Computed values

We ran PBEsol on CNbTa3 (110) in C2/m (film 6.3 angstroms in thickness) and found that its E_vac − E_F is 3.7 eV.